Relaxed structures from a DFT study of the aqueous oxidation of the Si-As bond of SiF3-AsH2 (a cluster model of arsenic-doped silicon) by H2O2; 3 further explicit waters, multistep oxidation

They can include metastable forms and fragments. Learned potentials proposed many of the starting structures.

The reactants' complex (1 As, 3 F, 10 H, 5 O and 1 Si atoms, singlet), relaxed in B3LYP-D4 in a continuum of water:
20
pbc="F F F"
F -0.791 2.169 1.972
Si 0.459 2.003 0.978
F 0.982 0.498 1.167
F 1.614 2.842 1.737
As 0.322 2.755 -1.235
O -1.646 0.431 0.008
O -1.76 -0.065 -1.34
O 0.754 -0.803 -1.924
O 1.136 -2.542 0.217
O -1.289 -1.832 1.385
H 0.713 4.16 -0.79
H -1.168 3.024 -1.097
H -1.582 -0.409 0.546
H -0.817 -0.295 -1.579
H 1.331 -0.028 -1.833
H 0.988 -1.395 -1.172
H 1.89 -2.351 0.799
H 1.256 -3.468 -0.051
H -1.945 -2.523 1.209
H -0.447 -2.172 1.002

The products' complex (1 As, 3 F, 10 H, 5 O and 1 Si atoms, singlet), relaxed in B3LYP-D4 in a continuum of water:
20
pbc="F F F"
F 1.754 -0.467 1.365
Si 0.76 -1.743 0.884
F -0.247 -3.04 0.397
F 1.674 -2.795 1.751
As -2.316 0.769 -1.3
O -0.739 1.673 1.811
O -0.862 1.891 -0.725
O -0.526 -0.999 1.662
O 1.325 1.047 -1.687
O 1.199 -1.453 -0.71
H -2.157 1.241 -2.74
H -1.428 -0.448 -1.527
H -0.787 1.865 0.306
H -0.625 0.686 1.859
H 0.068 2.051 2.194
H 0.765 -2.035 -1.352
H -1.374 -1.458 1.576
H 2.097 1.506 -1.32
H 1.366 0.12 -1.329
H 0.052 1.589 -1.116

An intermediate (1 As, 3 F, 10 H, 5 O and 1 Si atoms, singlet), relaxed in B3LYP-D4 in a continuum of water:
20
pbc="F F F"
F 1.583 2.687 -1.41
Si 0.297 1.932 -0.614
F 1.202 1.795 0.763
F -0.551 3.334 -0.584
As 0.334 0.184 -2.247
O -1.074 1.046 0.15
O -1.513 1.611 1.425
O -0.665 -1.344 0.983
O -0.303 -3.069 -0.9
O 1.567 -0.698 2.081
H -1.153 -0.134 -2.248
H 0.234 1.156 -3.415
H -0.884 -0.434 0.564
H -2.384 1.973 1.184
H 0.223 -1.186 1.469
H -0.507 -2.025 0.236
H 0.288 -3.791 -0.631
H 0.162 -2.619 -1.627
H 1.542 -0.645 3.05
H 1.602 0.227 1.772

An intermediate (1 As, 3 F, 10 H, 5 O and 1 Si atoms, singlet), relaxed in B3LYP-D4 in a continuum of water:
20
pbc="F F F"
F -1.665 -1.977 -0.922
Si -1.445 -0.44 -0.254
F -1.074 1.147 0.321
F -2.599 0.194 -1.229
As -1.782 -1.235 1.954
O 1.515 2.538 1.787
O 0.425 1.874 2.448
O 1.824 1.418 -0.724
O 0.134 -0.426 -0.967
O 1.245 -2.328 -2.256
H -2.59 -0.032 2.416
H -3.01 -2.063 1.604
H 1.232 3.471 1.768
H -0.142 1.587 1.693
H 1.387 -3.113 -1.701
H 2.724 1.061 -0.78
H 0.828 0.348 -0.847
H 0.703 -2.643 -2.998
H 0.531 -1.222 -1.48
H 1.76 1.841 0.167
